DFT results

| Crystal | Symmetry | Case | Theory | Result |
|---|---|---|---|---|
| Lu2YF3Br6 | C2/m | +0.5% uniaxial deformation along [001] | PET-OMAD-S+D3(BJ) (machine-learned potential) | lowest optical phonon at the zone centre (negative if imaginary) 32.92 cm⁻¹ |
| AuScO2 | P63/mmc | - | DFT (PBEsol) | lowest optical phonon at the zone centre (negative if imaginary) 50.07 cm⁻¹; mean electronic relative permittivity 7.560; long-wavelength refractive index (mean over directions) 2.750 |
| PbCdSr2S4 | P2/m | - | DFT (PBEsol) | lowest optical phonon at the zone centre (negative if imaginary) 46.36 cm⁻¹; mean electronic relative permittivity 6.991; long-wavelength refractive index (mean over directions) 2.644 |
| Ti2SSe3 | P-3m1 | - | r2SCAN+rVV10 | lowest optical phonon at the zone centre (negative if imaginary) 43.08 cm⁻¹ |
| Al3RhCo2 | P4/mmm | - | MACE-MPA-0 (machine-learned potential) | lowest optical phonon at the zone centre (negative if imaginary) 125.6 cm⁻¹ |
| SnCa2GeS4 | P2/m | constrained to the Ca2SnGeSe4 lattice | HSE06 hybrid DFT | lowest optical phonon at the zone centre (negative if imaginary) -117.4 cm⁻¹ |
| InGeSbTe3 | P3m1 | - | SevenNet-0 (machine-learned potential) | lowest optical phonon at the zone centre (negative if imaginary) 31.56 cm⁻¹ |
| Zr2TiAu | P4/mmm | +1.6% biaxial strain in the (100) plane | DFT (PBEsol) | lowest optical phonon at the zone centre (negative if imaginary) 86.99 cm⁻¹ |
| LaFBrI | R3m | - | HSE06+D3 | lowest optical phonon at the zone centre (negative if imaginary) 74.16 cm⁻¹ |
| AsSeCl | C2/m | at p = 3 GPa | rVV10 | lowest optical phonon at the zone centre (negative if imaginary) 68.27 cm⁻¹ |
| B20 NiSi | - | -1% equibiaxial strain in (001) | HSE06 hybrid DFT | lowest optical phonon at the zone centre (negative if imaginary) 74.72 cm⁻¹ |
| Ba2NaO6I | Fm-3m | - | r2SCAN meta-GGA | lowest optical phonon at the zone centre (negative if imaginary) 69.03 cm⁻¹; mean lattice thermal conductivity at 300 K 4.301 W/(m K); mean lattice thermal conductivity at 300 K with a single isotope of each element 4.338 W/(m K) |